DFT results

With r2SCAN+rVV10, we obtain for the band of the Si-O stretch of OH bonded to Si (mixed with the bend of OH bonded to Si; motion of the slab's own bonds; the lower in wavenumber of 2 such; one mode per cell) at the reacting site before the step O-H* + (O)2MoCl3* → (O)3MoCl2* + HCl (earlier: MoCl5 binds at O-H and loses Cl as HCl, then the grafted group loses Cl as HCl to another O-H) on SiO2 (amorphous, surface OH: 4.1 nm⁻²) (slab model with a cell area of 1.5 nm²) (remark: not checked against measurements; one small patch, and a learned potential made the glass; noisy force constants) an absolute IR intensity A per cell (E-field perpendicular to the surface) of 3.5 km/mol.